Calculated properties

| formula | system | method | remark | result |
|---|---|---|---|---|
| α-cristobalite SiO2(101) surface with a single-silanol density of 4.9 nm⁻² | reaction O-HfI3* + NH3 → O-HfI2(NH2)* + HI (co-reactant's ligand exchange; following O-H* + HfI4 → O-HfI3* + HI; the grafted Hf is bonded to one O and one OH of the surface), surface cell area 1.63 nm² | rev-vdW-DF2//r²SCAN+rVV10 | not checked against measurements | adsorption energy before reaction (negative if bound) -1.12 eV; reaction energy (from the separated reactants to the separated products) 0.77 eV; reaction energy (from the separated reactants to the separated products, at the best site found) 0.60 eV; reaction energy (from the separated reactants to the adsorbed products, before desorption) 0.24 eV; desorption energy of the gaseous product 0.53 eV |
| amorphous HfO2 (6.7 F nm⁻²) | ligand transfer F* + SnCl4 → Cl* + SnFCl3, which hands Cl to a top Hf atom (originally bonded to 5 F and 1 O), surface unit cell of 1.19 nm² | ωB97M-V//r²SCAN+rVV10 | not checked against measurements; one patch of a glass that a learned potential made; the surface is metastable, as it has a lower form | adsorption energy before reaction (negative if bound) -1.17 eV; reaction energy (from the separated reactants to the separated products) 0.58 eV; reaction energy (from the separated reactants to the adsorbed products, before desorption) -0.65 eV; desorption energy of the gaseous product 1.23 eV |
| (2×1)-reconstructed Si(100) carrying one H on every dimer atom | etch step (*O)(*Si)(*SiH)SiF + HF(g) → (*O)(*SiH)SiF2 + *SiH (HF breaking the Si-Si back bond; O inserted in one of its back bonds), surface unit cell of 1.18 nm² | RPBE//r²SCAN+rVV10 | not checked against measurements | adsorption energy before reaction (negative if bound) -0.08 eV; reaction energy (from the separated reactants to the product) -1.01 eV |
| Cl-terminated Si0.5Ge0.5(100)-(2×1) surface with one Cl per dimer atom | etch step (*Ge)(*GeCl)(*Si)SiCl + Cl2(g) → (*Ge)(*Si)SiCl2 + *GeCl2 (Cl2 breaking the Si-Ge dimer bond), surface unit cell of 1.22 nm² | HSE06-D3(BJ)//r²SCAN+rVV10 with a ωB97M-V cluster correction | not checked against measurements; one random arrangement of the alloy | adsorption energy before reaction (negative if bound) -0.19 eV; reaction energy (from the separated reactants to the product) -1.80 eV |
| H-covered Ge(110) | reaction SnCl2(g) + H* → SnHCl2* (insertion in a surface bond) at a surface Ge atom, 1.36 nm² cell | HSE06-D3(BJ)//r²SCAN+rVV10 with a CCSD(T) cluster correction | not checked against measurements | adsorption energy before reaction (negative if bound) -0.68 eV; reaction energy (from the separated reactants to the product) -0.71 eV |
| β-Si3N4(0001) surface with 6.0 NH2 and 6.0 NH groups per nm² | etch step (*N)Si(OH)3 + HCOOH(g) → *NH + Si(OCHO)(OH)3(g) (HCOOH breaking the last Si-N back bond; once the site has reacted with 2 H2O), surface unit cell of 1.50 nm² | r²SCAN+rVV10 | not checked against measurements | adsorption energy before reaction (negative if bound) -0.94 eV; reaction energy (from the separated reactants to the separated products) 0.02 eV; reaction energy (from the separated reactants to the adsorbed products, before desorption) -1.22 eV; desorption energy of the gaseous product 1.24 eV |
| bare WZ ZnO (10-10) surface | etch step CH2F2(g) → CH2F (on 1 O and 1 Zn) + F (on 1 Zn) (CH2F2 breaking its C-F bond), 1.34 nm² supercell | HSE06-D3(BJ)//r²SCAN+rVV10 | not checked against measurements | adsorption energy before reaction (negative if bound) -0.56 eV; reaction energy (from the separated reactants to the product) -1.48 eV |
| hydroxylated α-Al2O3(0001) with 15.3 bridging OH/nm² | reaction O-H* + SiH2(NEt2)2 → O-SiH2(NEt2)* + HNEt2 (first ligand exchange), surface cell area 1.37 nm² | RPBE//r²SCAN+rVV10 | not checked against measurements | adsorption energy before reaction (negative if bound) 0.39 eV; reaction energy (from the separated reactants to the separated products) 0.04 eV; reaction energy (from the separated reactants to the separated products, at the best site found) -0.28 eV; reaction energy (from the separated reactants to the adsorbed products, before desorption) 0.37 eV; desorption energy of the gaseous product -0.33 eV |